formula  space group  system  method  remark  result
V2B3  Cmcm  (101) surface orientation, [10-1] transport direction, no grain boundaries, purely diffuse surface scattering  r2SCAN + a Boltzmann size-effect model  not checked against measurements; its bulk resistivity comes from a calculation that missed its lab check  ρ_film (5 nm, 295 K) 18.5 μΩ-cm; ρ_film (10 nm, 295 K) 15.1 μΩ-cm; ρ_film (20 nm, 295 K) 13.3 μΩ-cm
Ir3V  Pm-3m  single-crystalline, (111) top surface, in-plane current with I ⟂ [10-1], specularity parameter p = 0 at all surfaces  r2SCAN + a Boltzmann size-effect model  not checked against measurements; its bulk resistivity comes from a calculation that missed its lab check  ρ_film (5 nm, 295 K) 21.8 μΩ-cm; ρ_film (10 nm, 295 K) 16.4 μΩ-cm; ρ_film (20 nm, 295 K) 13.5 μΩ-cm
Os2Al3  I4/mmm  averaged over orientations, single crystal with fully diffuse surfaces  r2SCAN + SOC + a Boltzmann size-effect model  not checked against measurements; its bulk resistivity comes from a calculation that missed its lab check  ρ_film (5 nm, 295 K) 57.3 μΩ-cm; ρ_film (10 nm, 295 K) 44.4 μΩ-cm; ρ_film (20 nm, 295 K) 37.7 μΩ-cm; ρ_film (50 nm, 295 K) 33.9 μΩ-cm
Co2ZrSi2  I4/mmm  (101) surface orientation, [010] transport direction, no grain boundaries, purely diffuse surface scattering  r2SCAN + a Boltzmann size-effect model  not checked against measurements; its bulk resistivity comes from a calculation that missed its lab check  ρ_film (5 nm, 295 K) 33.7 μΩ-cm; ρ_film (10 nm, 295 K) 25.6 μΩ-cm; ρ_film (20 nm, 295 K) 21.2 μΩ-cm
AlAu  P2_1/m  (011) surface orientation, [100] transport direction, no grain boundaries, purely diffuse surface scattering  r2SCAN + a Boltzmann size-effect model  not checked against measurements; its bulk resistivity comes from a calculation that missed its lab check  ρ_film (5 nm, 295 K) 30.5 μΩ-cm; ρ_film (10 nm, 295 K) 24.9 μΩ-cm; ρ_film (20 nm, 295 K) 21.7 μΩ-cm
ThCr2Si2-type Co2ScSi2  -  (100) surface orientation, [010] transport direction, no grain boundaries, purely diffuse surface scattering  r2SCAN + a Boltzmann size-effect model  not checked against measurements; its bulk resistivity comes from a calculation that missed its lab check  ρ_film (5 nm, 295 K) 35.7 μΩ-cm; ρ_film (10 nm, 295 K) 27.5 μΩ-cm; ρ_film (20 nm, 295 K) 22.9 μΩ-cm
AlB2-type ScB2  -  single-crystalline, (0001) top surface, in-plane current with I ⟂ [11-20], specularity parameter p = 0 at all surfaces  r2SCAN + a Boltzmann size-effect model  not checked against measurements; its bulk resistivity comes from a calculation that missed its lab check  ρ_film (5 nm, 295 K) 16.1 μΩ-cm; ρ_film (10 nm, 295 K) 12.3 μΩ-cm; ρ_film (20 nm, 295 K) 10.3 μΩ-cm
Pd2MgCa2  Immm  single-crystalline, (001) top surface, in-plane current with I ⟂ [100], specularity parameter p = 0 at all surfaces  r2SCAN + a Boltzmann size-effect model  not checked against measurements; its bulk resistivity comes from a calculation that missed its lab check  ρ_film (5 nm, 295 K) 14.9 μΩ-cm; ρ_film (10 nm, 295 K) 11.3 μΩ-cm; ρ_film (20 nm, 295 K) 9.33 μΩ-cm
Ni3Mo  Pmmn  (110) top surface, in-plane current perpendicular to [001], single crystal, fully diffuse surfaces, setting with a < b  r2SCAN + a Boltzmann size-effect model  not checked against measurements; its bulk resistivity comes from a calculation that missed its lab check  ρ_film (5 nm, 295 K) 35.3 μΩ-cm; ρ_film (10 nm, 295 K) 29.8 μΩ-cm; ρ_film (20 nm, 295 K) 26.9 μΩ-cm
AgPd5P  P4/mmm  orientation-averaged, single crystal, diffuse surface scattering (p = 0)  RPBE + a Boltzmann size-effect model  not checked against measurements; its bulk resistivity comes from a calculation that missed its lab check  ρ_film (5 nm, 295 K) 24.2 μΩ-cm; ρ_film (10 nm, 295 K) 18.0 μΩ-cm; ρ_film (20 nm, 295 K) 14.6 μΩ-cm; ρ_film (50 nm, 295 K) 12.5 μΩ-cm
C54 TiSi2  Fddd  (110) top surface, current in that plane and perpendicular to [1-10], single crystal with fully diffuse surfaces, with a the shortest axis and c the longest  r2SCAN + a Boltzmann size-effect model  not checked against measurements; its bulk resistivity comes from a calculation that missed its lab check  ρ_film (5 nm, 295 K) 25.5 μΩ-cm; ρ_film (10 nm, 295 K) 18.7 μΩ-cm; ρ_film (20 nm, 295 K) 15.1 μΩ-cm
B2 AuZn  Pm-3m  (001) top surface, current in that plane and perpendicular to [100], single crystal with fully diffuse surfaces  r2SCAN + a Boltzmann size-effect model  not checked against measurements; its bulk resistivity comes from a calculation that missed its lab check; the phonons aren't converged; the lattice has imaginary phonons at 295 K in one or more functionals  ρ_film (5 nm, 295 K) 21.1 μΩ-cm; ρ_film (10 nm, 295 K) 15.9 μΩ-cm; ρ_film (20 nm, 295 K) 13.1 μΩ-cm
Cu2CaSi2  I4/mmm  (001) surface orientation, [100] transport direction, no grain boundaries, purely diffuse surface scattering  r2SCAN + a Boltzmann size-effect model  not checked against measurements; its bulk resistivity comes from a calculation that missed its lab check  ρ_film (5 nm, 295 K) 19.4 μΩ-cm; ρ_film (10 nm, 295 K) 15.1 μΩ-cm; ρ_film (20 nm, 295 K) 12.4 μΩ-cm
SnNi3  Pmmn  (101) surface on top, [010] current flow, single-crystal, purely diffuse surfaces, a the shorter of the a and b axes  r2SCAN + a Boltzmann size-effect model  not checked against measurements; its bulk resistivity comes from a calculation that missed its lab check  ρ_film (5 nm, 295 K) 25.8 μΩ-cm; ρ_film (10 nm, 295 K) 17.8 μΩ-cm; ρ_film (20 nm, 295 K) 13.4 μΩ-cm
CoW2B2  Immm  single-crystalline, (010) top surface, in-plane current with I ⟂ [100], specularity parameter p = 0 at all surfaces  r2SCAN + a Boltzmann size-effect model  not checked against measurements; its bulk resistivity comes from a calculation that missed its lab check  ρ_film (5 nm, 295 K) 42.9 μΩ-cm; ρ_film (10 nm, 295 K) 33.7 μΩ-cm; ρ_film (20 nm, 295 K) 29.0 μΩ-cm
C49 HfSi2  Cmcm  (111) surface orientation, [10-1] transport direction, no grain boundaries, purely diffuse surface scattering  r2SCAN + a Boltzmann size-effect model  not checked against measurements; its bulk resistivity comes from a calculation that missed its lab check  ρ_film (5 nm, 295 K) 29.6 μΩ-cm; ρ_film (10 nm, 295 K) 21.5 μΩ-cm; ρ_film (20 nm, 295 K) 17.1 μΩ-cm
ZrAu3  Pmmn  averaged over orientations, single crystal with fully diffuse surfaces, with the a axis shorter than b  RPBE + a Boltzmann size-effect model  not checked against measurements; its bulk resistivity comes from a calculation that missed its lab check  ρ_film (5 nm, 295 K) 50.5 μΩ-cm; ρ_film (10 nm, 295 K) 42.2 μΩ-cm; ρ_film (20 nm, 295 K) 38.0 μΩ-cm; ρ_film (50 nm, 295 K) 35.8 μΩ-cm
CuMg2  Fddd  averaged over orientations, grain-boundary-free, specularity parameter 0, axes a < b < c  r2SCAN + a Boltzmann size-effect model  not checked against measurements; its bulk resistivity comes from a calculation that missed its lab check  ρ_film (5 nm, 295 K) 19.2 μΩ-cm; ρ_film (10 nm, 295 K) 13.3 μΩ-cm; ρ_film (20 nm, 295 K) 9.96 μΩ-cm; ρ_film (50 nm, 295 K) 7.79 μΩ-cm
MnP-type NiSi  Pnma  single-crystalline, (101) top surface, in-plane current with I ⟂ [010], specularity parameter p = 0 at all surfaces  r2SCAN + a Boltzmann size-effect model  not checked against measurements; its bulk resistivity comes from a calculation that missed its lab check  ρ_film (5 nm, 295 K) 23.9 μΩ-cm; ρ_film (10 nm, 295 K) 17.0 μΩ-cm; ρ_film (20 nm, 295 K) 13.1 μΩ-cm
Zn5Ca  P6/mmm  orientation-averaged, single crystal, diffuse surface scattering (p = 0)  PBEsol + a Boltzmann size-effect model  not checked against measurements; its bulk resistivity comes from a calculation that missed its lab check  ρ_film (5 nm, 295 K) 24.6 μΩ-cm; ρ_film (10 nm, 295 K) 18.4 μΩ-cm; ρ_film (20 nm, 295 K) 15.2 μΩ-cm; ρ_film (50 nm, 295 K) 13.4 μΩ-cm
Ru2NbAl  Fm-3m  (111) top surface, current along [10-1], single crystal with fully diffuse surfaces  r2SCAN + a Boltzmann size-effect model  not checked against measurements; its bulk resistivity comes from a calculation that missed its lab check; it has a gap in HSE06, so may be no metal  ρ_film (5 nm, 295 K) 279 μΩ-cm; ρ_film (10 nm, 295 K) 175 μΩ-cm; ρ_film (20 nm, 295 K) 117 μΩ-cm
W5Si3  I4/mcm  (100) surface orientation, [001] transport direction, no grain boundaries, purely diffuse surface scattering  r2SCAN + a Boltzmann size-effect model  not checked against measurements; its bulk resistivity comes from a calculation that missed its lab check  ρ_film (5 nm, 295 K) 69.8 μΩ-cm; ρ_film (10 nm, 295 K) 61.6 μΩ-cm; ρ_film (20 nm, 295 K) 57.6 μΩ-cm
tetragonal WSi2  I4/mmm  orientation-averaged, single crystal, diffuse surface scattering (p = 0)  r2SCAN + a Boltzmann size-effect model  not checked against measurements; its bulk resistivity comes from a calculation that missed its lab check  ρ_film (5 nm, 295 K) 55.7 μΩ-cm; ρ_film (10 nm, 295 K) 35.3 μΩ-cm; ρ_film (20 nm, 295 K) 23.9 μΩ-cm; ρ_film (50 nm, 295 K) 16.2 μΩ-cm
B2 AlSc  -  single-crystalline, (110) top surface, in-plane current with I ⟂ [001], specularity parameter p = 0 at all surfaces  r2SCAN + a Boltzmann size-effect model  not checked against measurements; its bulk resistivity comes from a calculation that missed its lab check  ρ_film (5 nm, 295 K) 33.3 μΩ-cm; ρ_film (10 nm, 295 K) 24.2 μΩ-cm; ρ_film (20 nm, 295 K) 19.2 μΩ-cm